First-principles data

Q: What does DFT-r2SCAN give for Li3Ca2N2 in R-3m?
A: The shear modulus is 16 GPa and the Young's modulus is 43 GPa.

Task: estimate the DFT-r2SCAN result for Sr8TiSb in P4/nmm.
Answer: density 2.97 g/cm³, cohesive energy 2.38 eV/atom and states at Fermi level 0.66 per eV per atom

Task: estimate the G0W0 from r2SCAN result for RbBiO3 in Pm-3m.
Answer: narrowing of the bands at the Fermi level by G0W0 from r2SCAN -1 %, occupied bandwidth by G0W0 from r2SCAN 11.86 eV and quasiparticle weight Z at the Fermi level by G0W0 from r2SCAN 0.53

Task: estimate the DFT-r2SCAN result for Cs2In2O3 in P2_1/c.
Answer: net moment 0.00 μB per atom

Task: estimate the r2SCAN+U, with HSE06's ε∞ result for MnV5O12 in P1.
Answer: highest vibration at Γ, with the longitudinal shift 881 cm⁻¹ and largest principal refractive index 2.86

Q: What does DFT-HSE06 give for LaAl3(BO3)4 in R32?
A: The volume is 9.3 Å³ per atom.

Q: What does r2SCAN+U give for Lu5Mo2O12 in C2?
A: The bulk modulus is 176 GPa.

Q: What does DFT-HSE06 give for InGa6N7 in I-4m2?
A: The energy of formation is -0.44 eV per atom.

Task: estimate the DFT-r2SCAN result for Ni3PdSi4 in Pm.
Answer: bulk modulus 176 GPa

Q: What does DFT-r2SCAN give for Hf11C8Cl6 in P3m1?
A: The energy of formation is -1.43 eV per atom.

Q: What does DFT-r2SCAN give for the (310) face of Sr4TiTa3O12 in Im-3m?
A: The surface energy is 1.34 J/m².

Q: What does DFT-r2SCAN give for the (111) face of PdAuAl2 in Fm-3m?
A: The surface energy is 1.23 J/m².

Q: What does DFT-r2SCAN give for CuAl2S4 in Fd-3m?
A: The least plasma energy over polarisations is 2.60 eV, the ratio of the second-greatest to the greatest of the three principal plasma energies is 1, the share of sunlight that a flat surface absorbs is 64 %, the transmittance of daylight through a film 200 nm thick is 34 %, the plasmonic quality −ε1/ε2 at 555 nm is 0.00 and the reflectance at 555 nm is 8 %.

Task: estimate the DFT-r2SCAN result for HfTiO4 in P2/c.
Answer: volume 10.5 Å³ per atom

Q: What does r2SCAN+D4 give for Li4ThTe4 in P-3m1?
A: The volume is 28.8 Å³ per atom.

Q: What does DFT-r2SCAN give for the (001) face of BaMgGe in P4/nmm?
A: The work function is 1.60 eV.